DFT results

Q: What does MGGAC give for a (1 0 1)-oriented surface of RhMo2Ta3 (space group P4/mmm, no. 123) (9.1 Å slab)?
A: The density of states within about 0.2 eV of the Fermi level is 0.761 states/eV per atom.

Q: What does r2SCAN+D3(BJ)-ATM give for Hf2N (space group Pnnm)?
A: The density of states within about 0.2 eV of the Fermi level is 0.387 states/eV per atom.

Task: estimate the DFT-HSE06 result for a (0 1 0)-oriented surface of NiCo4 (space group Immm, no. 71) (5.2 Å slab) (remark: doubtful: the cells may be in different spin or electronic states, so their differences needn't come from the stated change).
Answer: density of states within about 0.2 eV of the Fermi level 0.213 states/eV per atom, spin polarisation near the Fermi level 5.11 % and largest spin moment on one atom 2.046 μB

Q: What does DFT-HSE06 give for a (0 1 0)-oriented surface of Cu2Pt3Fe (space group Cmmm, no. 65) (17.5 Å slab)?
A: The density of states within about 0.2 eV of the Fermi level is 0.262 states/eV per atom, the spin polarisation near the Fermi level is -18.00 % and the largest spin moment on one atom is 3.824 μB.

Task: estimate the DFT-r2SCAN result for the (010) surface of In4HgTe3 (space group P2/c) (8.7 Å film).
Answer: density of states within about 0.2 eV of the Fermi level 0.333 states/eV per atom

Q: What does r2SCAN+SOC give for a (1 0 0)-oriented surface of Sn2AgPdLa (space group P4/nmm, no. 129) (4.6 Å slab)?
A: The density of states within about 0.2 eV of the Fermi level is 0.691 states/eV per atom.

Task: estimate the DFT-HSE06 result for a (0 0 1)-oriented surface of Zr3Hf2C2N3 (space group I4/mmm, no. 139) (11.4 Å slab).
Answer: density of states within about 0.2 eV of the Fermi level 0.289 states/eV per atom

Q: What does r2SCAN+D3(BJ) give for a freestanding sheet of VTi2Se6 (space group C2/m, no. 12) (1-layer)?
A: The density of states within about 0.2 eV of the Fermi level is 0.360 states/eV per atom, the spin polarisation near the Fermi level is 69.82 % and the largest spin moment on one atom is 1.458 μB.

Task: estimate the DFT (LDA) result for MnCoPtGa (space group F-43m).
Answer: density of states within about 0.2 eV of the Fermi level 0.375 states/eV per atom, mean Fermi velocity 5.046 10⁵ m/s, spin polarisation near the Fermi level 18.18 % and largest spin moment on one atom 3.411 μB

Q: What does DFT-HSE06 give for a (0 1 0)-oriented surface of RuMo2Nb3 (space group Cmmm, no. 65) (13.5 Å slab) (remark: doubtful)?
A: The density of states within about 0.2 eV of the Fermi level is 0.490 states/eV per atom.

Q: What does DFT-HSE06 give for a (1 0 0)-oriented surface of Al8Rh (space group I4/mmm, no. 139) (12.6 Å slab)?
A: The density of states within about 0.2 eV of the Fermi level is 0.375 states/eV per atom.

Q: What does DFT-PBEsol give for a (1 1 0)-oriented surface of CuCo3 (space group P4/mmm, no. 123) (3.5 Å slab)?
A: The density of states within about 0.2 eV of the Fermi level is 1.081 states/eV per atom, the spin polarisation near the Fermi level is -71.17 % and the largest spin moment on one atom is 1.804 μB.

Task: estimate the DFT-r2SCAN result for a (10-10)-oriented surface of Al6PdLa2 (space group P-3m1, no. 164) (21.0 Å slab).
Answer: density of states within about 0.2 eV of the Fermi level 0.546 states/eV per atom

Q: What does DFT (LDA) give for PtTe (space group P42/mmc, no. 131)?
A: The density of states within about 0.2 eV of the Fermi level is 0.158 states/eV per atom and the mean Fermi velocity is 4.173 10⁵ m/s.

Q: What does DFT-r2SCAN give for Nb2CN (space group P-6m2, no. 187)?
A: The density of states within about 0.2 eV of the Fermi level is 0.412 states/eV per atom.

Q: What does r2SCAN+D3(BJ) give for a (1 0 0)-oriented surface of SnAu3Pd4 (space group I4/mmm, no. 139) (10.4 Å slab)?
A: The density of states within about 0.2 eV of the Fermi level is 0.303 states/eV per atom.